The complex formed by N on the O site and Si on the Hf site (N$_{\mathrm{O}}$–Si$_{\mathrm{Hf}}$) in baddeleyite-type HfO$_2$ (q = +2, S = 1/2, 3-fold coordinated O site with a mean Hf–O distance of 2.08 Å, approximate C1 symmetry) was studied in r2SCAN on HSE06 geometries, where its spin population summed over all Hf atoms equals 0.00 electrons, its spin population summed over all N atoms equals 0.73 electrons, its spin population summed over all O atoms equals 0.27 electrons and its spin population summed over all Si atoms equals 0.00 electrons.
Mn on Ge's site in zinc-blende GeSi (space group F-43m) was studied in hybrid DFT (HSE06) (remark: less sure for a partly filled d or f shell; a charge may not be stable; this method missed its lab check), where its double acceptor level (-2/-1) above E$_v$ equals 0.86 eV and its double acceptor level (-2/-1) below E$_c$ equals 0.23 eV.
Within optB88-vdW//rev-vdW-DF2, CH3C(C)CH adsorbed on Ru(0001) precovered with 9.8 O per nm² (1.02 nm² cell) (remark: the same calculation in rev-vdW-DF2 missed its lab check on clean surfaces) is found to have a formation energy relative to CH$_4$(g) and H$_2$(g) of 3.97 eV and an E$_{ads}$ − E$_{ads}$(clean surface), positive if weaker of 0.96 eV.
Within r2SCAN+SOC + a Boltzmann size-effect model, delta-AuSn (orientation-averaged, single crystal, diffuse surface scattering (p = 0)) (remark: not checked against measurements; its bulk resistivity comes from a calculation that missed its lab check) is found to have a 295 K resistivity of a square nanowire, 5 nm × 5 nm cross-section of 35.7 μΩ cm, a 295 K resistivity of a square nanowire, 10 nm × 10 nm cross-section of 24.1 μΩ cm, a 295 K resistivity of a square nanowire, 20 nm × 20 nm cross-section of 18.3 μΩ cm and a 295 K resistivity of a square nanowire, 50 nm × 50 nm cross-section of 15.0 μΩ cm.
Within r2SCAN + defect scattering theory, interstitial Cl (Cl$_{\mathrm{i}}$) in cubic Ir (space group Fm-3m) is found to have a residual resistivity per atomic percent in the dilute limit of 5.50 μΩ cm per at.%.
Al(C$_2$H$_5$)$_3$ + BH$_3$ → AlH(C$_2$H$_5$)$_2$ + BH$_2$CH$_2$CH$_3$ (gas-phase ligand exchange) was studied in PW6B95-D3(BJ)//ωB97X-D3(BJ) (remark: not checked against measurements), where its ΔH$_{rxn}$ at 298 K equals -22.5 kJ mol⁻¹.
Within PBEsol ΔSCF on r2SCAN geometries, an added F atom (bonded to 4 Ti at 2.23 to 2.31 Å; in the electrode's outer plane) at F on N's site (in the electrode's outer plane) in a stack of TiN(001)/a-HfO$_2$/TiN(001) stack with 5.2 extra O atoms per nm² (remark: atoms' shifts narrowly missed their lab check; one small model of the interface; the stack has a lower, rebuilt form; includes a wider rearrangement of the stack; atoms move off their sites; the oxide's binding energies are probably too high) is found to have a Fermi-level-referenced F 1s binding energy (calibrated with one measured line) of 685.26 eV.
Within HSE06 on r2SCAN+rVV10 geometries, (Y_Hf, V_O) defect pair at the 180° domain wall parallel to (100) in the polar orthorhombic Pca2₁ phase of HfO$_2$ (tetragonal distortion in phase across the boundary, polar layers not offset, net charge +1, pair at nonpolar parent coordinates (0, 0, 0) and (0.25, -0.25, -0.25), O site of coordination number 3, 51 Å² of boundary per pair) (remark: not checked against measurements; uncorrected for its images' field, which can attract the wall) is found to have a magnitude of the defect energy difference between the two domains of 0.206 eV.
Within DFT (PBEsol), the B20 CoSi(001) / 4 atomic planes of hcp Ru(0001) / B20 CoSi(001) junction (bottom-up layer order, 5:15:5 surface meshes in the common cell, largest strain 1.7%, in-plane misorientation of close-packed rows 3° between layers 1 and 2 and 3° between layers 2 and 3) (remark: the same calculation in r2SCAN missed its lab check; an idealized interface) is found to have a work of adhesion (W$_{adh}$) of the upper CoSi to the Ru interlayer of 4.03 J/m^2.
Within PBEsol ΔSCF on r2SCAN+rVV10 geometries, an O atom (in C8H12HfNO2; bonded to C and Hf; accepting an H bond from O; one of 2 alike) of the adsorbed product of the step O-Hf(C5H5)(NMe2)2* + HCOOH → O-Hf(C5H5)(NMe2)(O2CH)* + HNMe2 (earlier: HfCp(NMe2)3 binds at O-H and loses NMe2 as HNMe2) on silanol-terminated SiO$_2$ (α-cristobalite, (101) face) with 4.9 single ≡Si–OH sites per nm² (coverage = 0.61/nm2) (remark: not checked against measurements; the product may have lower forms) is found to have an O 1s binding energy minus that of O bonded to C in gaseous HCOOH of -0.92 eV.
N on the O site (N$_{\mathrm{O}}$) in m-ZrO$_2$ (minimum-energy configuration at every charge state) was studied in DFT (r2SCAN) (remark: not checked against measurements), where its defect relaxation volume in charge state +4 at E$_F$ = E$_{VBM}$ equals 9.2 Å³ and its charge-state +4 relaxation volume, Fermi level pinned to the conduction band edge equals 9.7 Å³.
SiH3 adsorbed on fluorinated α-Al2O3(0001), with 15.3 bridging F per nm² (coverage 0.73 per nm², intact) was studied in r2SCAN+rVV10, where its slab deformation energy equals 0.00 eV, its adsorbate strain energy (distortion/interaction analysis) equals 0.00 eV, its interaction energy of the deformed adsorbate and surface equals -0.15 eV, its adsorption energy contribution from nonlocal vdW correlation equals -0.11 eV, its adsorption-induced change in zero-point energy equals 0.03 eV and its maximum adsorbate vibrational wavenumber (harmonic approximation) equals 2235 cm-1.
Within optB88-vdW//rev-vdW-DF2, Ta((CH3)3CN)(CH3NCH2)(N(CH3)2)2 adsorbed on N-terminated ε-TaN(10-11) (remark: the same calculation in rev-vdW-DF2 missed its lab check) is found to have an E$_f$ (vs. Ta(s), CH$_4$(g), NH$_3$(g), H$_2$(g)) of 3.11 eV.
Within HSE06 on r2SCAN+rVV10 geometries, P42/nmc-phase Hf$_{0.5}$Zr$_{0.5}$O$_2$ whose cation sites are 3.12% Ca and whose O sites are 1.56% vacant, the vacancies compensating the dopant (polar-phase (111) in-plane lattice, ε$_∥$ = +2%, this phase in its lowest-energy epitaxial orientation, single quasirandom Zr$_{16}$Hf$_{15}$CaO$_{63}$ supercell) (remark: the same calculation in r2SCAN+rVV10 missed its lab check; the tetragonal cell is distorted, and is tetragonal only on average) is found to have an energy relative to the polar orthorhombic Pca2_1 film of 16.3 meV per formula unit.
Within rev-vdW-DF2, the transition state for diffusion of H into the Si-terminated tetragonal MoSi2(112) surface (1.2 H atoms/nm², between its most stable site up to 2.15 Å deep and that 2.15 to 4.3 Å deep) is found to have a H vib. freq. (fixed host, lower of 2 modes ⊥ to path) of 923 cm-1 and a H local vibrational mode (LVM) frequency, higher of two normal to the migration path, host frozen of 1712 cm-1.
Within LAK ΔSCF on r2SCAN geometries, an In atom (with a share of the trapped electrons; neighbours O at 2.10, 2.13, 2.14 and 2.22 Å; nearest metal In at 3.05 Å; 1.91 Å from the defect) at an O vacancy (charge 0; the missing O was bonded to 3 In; nearest metals In at 1.9 Å, In at 1.9 Å, In at 2.0 Å, Ga at 3.5 Å and In at 3.8 Å) in amorphous oxide with a metal composition of In:Ga:Zn = 3:1:1 (remark: not checked against measurements; a learned potential made the glass) is found to have an In 3d core-level shift (CLS) from the mean In binding energy in the pristine film of 0.06 eV.